compound, symmetry, system, theory, result, expt.
CsInTeO3BrCl, "P21/c, monoclinic", -, HSE06, calculated smallest valence-to-conduction band separation at the same k-point 4.39 eV; calculated band gap with SOC 4.28 eV; mass density 4.18 g/cm³; ΔE vs. competing phases 40 meV/atom, -
rutile HfO2, "P42/mnm, tetragonal", -, DD-RSH-CAM with spin-orbit coupling, calculated bandgap energy 6.86 eV, HfO2 (phase not stated): band gap 5.8 eV (approximate value)
BaAs2O6, "P-31m, trigonal", temperature: 300, HSE06, "HSE06 BTE lattice thermal conductivity κL in the best-conducting direction at 300 K 14.90 W/m·K; isotopically pure mean κL at 300 K (HSE06, BTE) 11.71 W/m·K; four-phonon scattering fraction for heat-carrying phonons at 300 K (BTE, HSE06) 4.4 %; mean free path above which phonons carry half of the heat at 300 K (Boltzmann transport, HSE06) 21.7 nm; κ_lat (a axis, 300 K, HSE06 BTE) 14.90 W/m·K; κL along b at 300 K (BTE, HSE06) 14.90 W/m·K", -
Ti4MgGeN4, "P63/mmc, hexagonal", -, r2SCAN, magnetic moment 0.00 μB per atom, -